Computed values

rhombohedral Sc2InGaO6 (R3, No. 146), neutral point defect V_Sc (site 1 of 2), 40-atom cell by GGA-PBEsol -> net spin magnetization integrated over the cell 3 μB, largest on-site spin moment 0.370 μB
trigonal In6Te3Se2S (P3m1, No. 156), point defect Pb_In (site 2 of 6), 1 in 24 by PBE+D3 (remark: doubtful: the moment doesn't fit the electron count, so bands are partly filled on this k-mesh) -> net spin magnetization integrated over the cell 0.556 μB, largest on-site spin moment 0.112 μB
monoclinic Ga2Al2SnO8 (C2/m, No. 12), neutral point defect V_Ga, 39-atom cell by DFT-LDA -> net spin magnetization integrated over the cell 3 μB, largest on-site spin moment 0.475 μB
Zn6S5Se (P3m1), As substituting for S (site 5 of 5), 1 in 20 by r²SCAN (remark: doubtful: the moment doesn't fit the electron count, so bands are partly filled on this k-mesh) -> net spin magnetization integrated over the cell 0.778 μB, largest on-site spin moment 0.228 μB
CdZn5O6 (Pmm2), Ni substituting for Zn (site 1 of 3), 1 in 10 by vdW-DF-cx -> net spin magnetization integrated over the cell 2.062 μB, largest on-site spin moment 1.579 μB
trigonal WMo3S7Se (P3m1, No. 156), point defect Re_Mo (site 3 of 3), 11.1% Re by PBE+D3(BJ) (remark: doubtful) -> net spin magnetization integrated over the cell 0.120 μB, largest on-site spin moment 0.068 μB
rhombohedral NiBrI (R3m, No. 160), point defect S_Br, 1 in 8 by PBE+D3(BJ) (remark: doubtful: the moment doesn't fit the electron count, so bands are partly filled on this k-mesh) -> net spin magnetization integrated over the cell 0.768 μB, largest on-site spin moment 1.231 μB
Mg3Zn2O5 (C2/m), neutral Mg vacancy (site 2 of 2), 30-atom cell by PBE+D3(BJ) (remark: doubtful: the moment doesn't fit the electron count, so bands are partly filled on this k-mesh) -> net spin magnetization integrated over the cell 1.61 μB, largest on-site spin moment 0.095 μB
hexagonal InAl2N3 (P63mc, No. 186), point defect O_N (next to 1 Al and 3 In), 1 in 18 by GGA-PBE (remark: doubtful) -> net spin magnetization integrated over the cell 0.440 μB, largest on-site spin moment 0.059 μB
alpha-SnS (Pnma, No. 62), point defect Ga_Sn, 12.5% Ga by rev-vdW-DF2 (remark: doubtful) -> net spin magnetization integrated over the cell 0.334 μB, largest on-site spin moment 0.091 μB
BaPbO3 (Imma), neutral Pb vacancy, 30-atom cell by GGA-PBEsol -> net spin magnetization integrated over the cell 4 μB, largest on-site spin moment 0.469 μB
tetragonal BaTiO3 (P4mm), neutral Ba vacancy, 40-atom cell by WC (remark: doubtful: the moment doesn't fit the electron count, so bands are partly filled on this k-mesh) -> net spin magnetization integrated over the cell 1.77 μB, largest on-site spin moment 0.104 μB
SbSeI (Pnma), Te substituting for I, 12.5% Te by RPBE+D3(BJ) -> net spin magnetization integrated over the cell 0.999 μB, largest on-site spin moment 0.674 μB
orthorhombic In4PAs2Sb (Pmm2, No. 25), neutral point defect V_Sb, 32-atom cell by GGA-PBEsol (remark: doubtful) -> net spin magnetization integrated over the cell 0.918 μB
trigonal ordered AlSe0.75S0.25 (P3m1, No. 156), neutral point defect V_Al (site 3 of 4), 32-atom cell by HSE (remark: doubtful) -> net spin magnetization integrated over the cell 0.500 μB, largest on-site spin moment 0.025 μB
trigonal InAlAsP (P3m1, No. 156), point defect Sn_As, 1 in 9 by PBE+D3 (remark: doubtful) -> net spin magnetization integrated over the cell 0.437 μB, largest on-site spin moment 0.056 μB